Calculated properties

With PET-OMAD-S (machine-learned potential), we obtain for Au2 Bi1 In1 [P1, triclinic] a maximum phonon frequency at Γ (simulation cell) of 124.4 cm⁻¹.

Calculations on ordered Zr0.5Ti0.5PdSi [P-4m2, tetragonal] with Hartree-Fock yield a maximum phonon frequency at Γ (simulation cell) of 352.3 cm⁻¹.

Calculations on ThNCl (thorium nitride chloride) [R-3m, rhombohedral] with r²SCAN yield a maximum phonon frequency at Γ (simulation cell) of 601.4 cm⁻¹.

With r²SCAN, we obtain for Ti4CoIrAl4 [P-1] (remark: doubtful: the cells may be in different spin or electronic states, so their differences needn't come from the stated change) a maximum phonon frequency at Γ (simulation cell) of 372.1 cm⁻¹ and an enthalpy of mixing ΔH_mix from the C2/m end members Ti2CoAl2 and Ti2IrAl2 of -26.44 meV atom⁻¹.

With PBEsol, we obtain for ordered RbAuSe0.5S0.5 [Amm2, orthorhombic] a maximum phonon frequency at Γ (simulation cell) of 328.8 cm⁻¹.

Calculations on LaCN2I [P21/m] with PBEsol yield a maximum phonon frequency at Γ (simulation cell) of 2000 cm⁻¹.

Calculations on ordered Ba0.25Sr0.5Ca0.25Se [Cmmm, orthorhombic] with PBEsol0+SOC yield a maximum phonon frequency at Γ (simulation cell) of 202.1 cm⁻¹ and an enthalpy of mixing ΔH_mix from the Cmmm end members Ba3CaSe4 and Sr3CaSe4 of -3.03 meV atom⁻¹.

Calculations on Ba2 Ca1 Nb1 O9 Sr1 Ta1 [P3m1, trigonal] with MACE-MPA-0 (machine-learned potential) yield a maximum phonon frequency at Γ (simulation cell) of 829.1 cm⁻¹.